compound; symmetry; method; remark; heat of formation [eV/atom]
TaNiB2; Pnma, orthorhombic; GGA-PBE; -; -0.6
Mg2Cd2S3Se; P4/mmm, tetragonal; GGA-PBEsol; -; -0.9
RhNiAgIn3; Amm2, orthorhombic; r²SCAN; -; -0.2
FeCo4Zn; C2/m; GGA-PBEsol; -; 0.0
Sc5HfCu4; P4/mmm, tetragonal; r2SCAN+rVV10; -; -0.2
KAlSe2; I-42d, tetragonal; GGA-PBEsol; -; -1.1
Sc4FeSeS2; P2/m, monoclinic; LDA; doubtful: it includes the strain energy of another functional's geometry; -1.4
BaHfAs2O8; P-3m1, trigonal; GGA-PBEsol; -; -2.3